Computed values

[r²SCAN] half-Heusler SnPtZr: energy of the PbFCl-type phase relative to this phase = 400 meV atom⁻¹
[derived from r²SCAN and from AFQMC on cohesion (with the RPA's size correction)] CaGeN2 [I-42d, no. 122]: volumetric cohesive energy E_coh/V from auxiliary-field QMC = 0.355 eV/Å³